Calculated properties

crystal  symmetry  case  functional  result
ordered Hf₀.₅Ti₀.₅SeTe  P2/m, monoclinic  -  rVV10  V/N 27.1 Å^3/atom
LaRhSi  P4/nmm  -  DFT (PBEsol)  elastic stiffness c33 54.18 GPa; elastic stiffness c44 26.97 GPa; Poisson's ratio νH in the Hill approximation 0.251; longitudinal acoustic velocity (polycrystalline average) 3.976 km s⁻¹; vt (polycrystal) 2.293 km s⁻¹; Debye temperature from elastic constants 277.2 K
SnSiGe2  Pmm2  at 4.5 GPa  r2SCAN meta-GGA  unit-cell parameter a 4.033 Å; b 4.052 Å; unit cell dimension c 5.751 Å; ρ 5.160 g cm⁻³; average nearest-neighbor distance ⟨dNN⟩ 2.442 Å; shortest Si–neighbor distance in the first coordination shell 2.401 Å
AgHg₂InTeSe₃  Cm, monoclinic  -  r2SCAN meta-GGA  V/N 30.2 Å^3/atom